[HSE06] LiScTi2O6 (space group R3), point defect Hf_Ti (6-fold site), 1 in 8: ΔE_sub = -0.9 eV
[SevenNet-0 (machine-learned potential)] Ba2PtCuZn6 (space group R-3m), point defect Ga_Zn, 1 in 18: ΔE_sub = -0.3 eV
[r2SCAN] Au9CuIn2 (space group P4/mmm), point defect Co_Au (site 4 of 4), 1 in 18: ΔE_sub = 0.6 eV
[WC] Sc6FeZn5 (space group C2/m), point defect Lu_Sc (next to 1 Fe, 6 Sc and 7 Zn), 1 in 12 (remark: doubtful: it includes the strain energy of another functional's geometry): ΔE_sub = 0.1 eV
[PET-OMat-S (machine-learned potential)] CaZrMn4Si4 (space group P4/mmm), point defect Ta_Zr, 1 in 4: ΔE_sub = 1.6 eV
[r2SCAN] TaMoSSe3 (space group P3m1), point defect P_S (next to 3 Mo), 1 in 6 (remark: doubtful: it includes the strain energy of another functional's geometry): ΔE_sub = 1.6 eV
[PET-OMat-S+D3(BJ) (machine-learned potential)] ordered ZnS0.625Se0.375 (space group Pmm2), point defect Li_Zn (site 4 of 5), 1 in 16: ΔE_sub = -0.3 eV
[LDA] Ba2Rh3IrSn4 (space group P-4m2), point defect Sb_Sn (site 2 of 3), 1 in 16 (remark: doubtful: it includes the strain energy of another functional's geometry): ΔE_sub = -0.2 eV
[PET-OMat-S (machine-learned potential)] Pt2B (space group P63/mmc), Ir substituting for Pt, 1 in 16: ΔE_sub = 0.3 eV
[r2SCAN] elpasolite Cs2NaCeCl6, point defect Rb_Cs, 1 in 8: ΔE_sub = 0.3 eV
[r2SCAN+SOC] TlSe-type In0.5Ga0.5Te (space group I4/mcm), point defect Sn_Te, 1 in 16 (remark: doubtful: it includes the strain energy of another functional's geometry): ΔE_sub = 1.7 eV
[r2SCAN+D3(BJ)] Hf4S3Se4Te (space group P3m1), point defect Zr_Hf (site 2 of 4), 1 in 12: ΔE_sub = 0.0 eV
[PET-OMat-S+D3(BJ) (machine-learned potential)] Sn3PtS5Se3 (space group Pm), point defect N_S (site 1 of 5), 1 in 10: ΔE_sub = 2.6 eV
[mBEEF] Sr5Ag3 (space group Fmmm), point defect Ba_Sr (4-fold site), 1 in 20 (remark: doubtful: it includes the strain energy of another functional's geometry): ΔE_sub = 0.1 eV
[optB86b-vdW] Ta4CuGa (space group P4/mcc), point defect W_Ta, 1 in 16 (remark: doubtful: it includes the strain energy of another functional's geometry): ΔE_sub = 0.5 eV
[r2SCAN+SOC] NbVMo6 (space group P4/mmm), point defect Re_Mo (site 2 of 3), 1 in 24: ΔE_sub = -0.3 eV
[PBEsol] PtPd4InGe (space group P4/mmm), point defect Ag_Pt, 1 in 4: ΔE_sub = 0.0 eV
[WC] In2Ga2As3Sb (space group Pmm2), point defect Ge_Ga (next to 4 As), 1 in 8 (remark: doubtful: it includes the strain energy of another functional's geometry): ΔE_sub = 0.9 eV
[optB88-vdW] Bi3Se4 (space group R-3m), point defect Ca_Bi (site 2 of 2), 1 in 12 (remark: doubtful: it includes the strain energy of another functional's geometry): ΔE_sub = -3.8 eV
[LDA] BaMnAl3 (space group Pm-3m), point defect La_Ba, 1 in 8 (remark: doubtful: it includes the strain energy of another functional's geometry): ΔE_sub = -0.6 eV
[vdW-DF-cx] CaNiF6 (space group R-3), point defect Cl_F, 1 in 24 (remark: doubtful: it includes the strain energy of another functional's geometry): ΔE_sub = 1.7 eV
[PBEsol] ordered W0.5Mo4.5Ge3 (space group C2), vanadium atom occupying a molybdenum lattice site (6-fold site), 1 in 18: ΔE_sub = -0.8 eV
[HSE06] TiTaIr2Co4 (space group P4mm), point defect Ru_Ir, 1 in 8: ΔE_sub = 0.8 eV
[N12] PdTe2 (space group Pnma), point defect Br_Te (site 2 of 2), 1 in 16 (remark: doubtful: it includes the strain energy of another functional's geometry): ΔE_sub = 0.5 eV
[r2SCAN+rVV10] Al6N2P3As (space group Cm), point defect Pb_Al (site 6 of 6), 1 in 18: ΔE_sub = 3.5 eV
[PET-OMat-S (machine-learned potential)] SrAg4Zn (space group P-6m2), point defect Cu_Ag (8-fold site), 1 in 24: ΔE_sub = 0.2 eV
[HSE06] Pt5Al3 (space group Pbam), point defect Pd_Pt (next to 5 Al and 7 Pt), 1 in 20: ΔE_sub = 0.0 eV
[PBEsol] Ba2Ti6O13 (space group C2/m), point defect La_Ti (site 3 of 3), 1 in 12: ΔE_sub = 0.4 eV
[r2SCAN] D019 MoCo3, point defect Zr_Co, 1 in 18 (remark: doubtful): ΔE_sub = 1.3 eV
[HSE06] Cu2CdSnTe4 (space group I-42m), point defect Hg_Cd, 1 in 4 (remark: doubtful: it includes the strain energy of another functional's geometry): ΔE_sub = 0.6 eV
[r2SCAN+SOC] IrO2 (space group Pa-3), point defect Pd_Ir, 1 in 16: ΔE_sub = 1.2 eV
[r2SCAN] Cu2BiInSe4 (space group I-42m), point defect Ti_Bi, 1 in 4: ΔE_sub = -2.2 eV